Simulation summary

r2SCAN+rVV10 predicts that In6Se3S2 in R-3m has a formation enthalpy of -0.53 eV per atom.
DFT (r2SCAN) predicts that Ti₂ZnAl in P4/mmm has a formation enthalpy of -0.36 eV per atom.
r2SCAN+rVV10 gives Tl₂CdBr₂Cl₂ in Ama2 a formation enthalpy of -1.13 eV per atom.
DFT (r2SCAN) predicts that YCrOSe₂ in C2/m has a formation enthalpy of -2.09 eV per atom.
r2SCAN+rVV10 predicts that Sr₆Ge₂ON in P2₁/c has a formation enthalpy of -1.19 eV per atom.
r2SCAN+U gives RbLi2CeI6 in R3 a formation enthalpy of -1.56 eV per atom.
DFT (r2SCAN) gives SrPt₄Sn in F-43m a formation enthalpy of -0.59 eV per atom.
r2SCAN+U predicts that Rb₄CaMn₃F₁₂ in Im-3m has a formation enthalpy of -3.21 eV per atom.
DFT (r2SCAN) gives Au₈In₂Sb in C2/m a formation enthalpy of -0.04 eV per atom.
DFT (r2SCAN) gives Rb3Tl3CdF8 in R-3m a formation enthalpy of -2.38 eV per atom.
DFT (r2SCAN) gives Cr₅Os in P4/mmm a formation enthalpy of 0.09 eV per atom.
DFT (r2SCAN) gives CaNiGa3 in Cmcm a formation enthalpy of -0.50 eV per atom.
DFT (r2SCAN) gives Pd₃Sb in Pmmn a formation enthalpy of -0.39 eV per atom.
DFT (r2SCAN) predicts that Ca₂SnO₄ (calcium orthostannate) in Cmce has a formation enthalpy of -2.65 eV per atom.
DFT (r2SCAN) gives MnPd₆Pt₂ in C2/m a formation enthalpy of -0.19 eV per atom.
DFT (r2SCAN) predicts that V₃AuN in Cmmm has a formation enthalpy of -0.70 eV per atom.